First-principles data

Task: estimate the r2SCAN+rVV10 result for Cd2(C4H3O2N2)2(C2O4)·2H2O (P21/c).
Answer: magnetic moment per atom 0.00 μB/atom

Task: estimate the r2SCAN meta-GGA result for the (131) surface of Na2TiO3 (Cc) (remark: perhaps lowered by a distortion).
Answer: surface energy per unit area 0.90 J/m^2

Q: What does r2SCAN meta-GGA give for VTcSi4 (P21/m)?
A: The shear elastic modulus is 149 GPa and the E-modulus is 357 GPa.

Q: What does vdW-DF-cx give for V2Mo3Te10 (vanadium molybdenum telluride) (C2/m)?
A: The density ρ is 7.61 g cm⁻³, the formation energy with respect to competing phases is 16 meV/atom and the DOS at EF is 0.35 per eV per atom.

Task: estimate the a hydrogen-like model (on r2SCAN+rVV10's band mass) result for interstitial H in LiInO2 (R-3m) (remark: a hydrogen-like estimate).
Answer: EC − ED of interstitial hydrogen (HSE06) 0.01 eV and deepest defect transition level measured from the nearer of the VBM and CBM (HSE06) 0.01 eV

Task: estimate the r2SCAN+U result for Cr6 O25 Sb8 (P-1).
Answer: maximum on-site magnetic moment 2.44 Bohr magnetons, magnetisation μ0M 0.00 T and lowest energy among non-FM spin configurations, referenced to FM -4 meV per magnetic atom

Task: estimate the r2SCAN+rVV10 result for Gd20 O37 (C2/m).
Answer: density ρ 8.08 g cm⁻³, formation energy with respect to competing phases 39 meV/atom and atomization energy per atom 6.66 eV atom⁻¹

Task: estimate the r2SCAN meta-GGA result for a (211) slab of ScZrAgGa intermetallic (F-43m).
Answer: surface energy per unit area 1.53 J/m^2

Task: estimate the HSE06 hybrid DFT result for lizardite-1T (Mg3Si2O5(OH)4).
Answer: theoretical minimum direct energy gap 6.28 eV, density ρ 2.54 g cm⁻³ and formation energy with respect to competing phases -13 meV/atom
Measurements on it find a density of 2.55 g/cm³ (lizardite).

Q: What does r2SCAN, averaged at 300 K, over all directions give for BeSiN2 (P212121)?
A: The average hole effective mass is 2.09 m_0.

Q: What does r2SCAN+rVV10 give for Sr5Te2S3 (R-3m)?
A: The formation energy from the elements is -2.27 eV atom⁻¹.

Q: What does r2SCAN meta-GGA give for a (100) slab of Ag16 B8 Ga7 O32 Tl1 (P1)?
A: The surface energy per unit area is 0.51 J/m^2.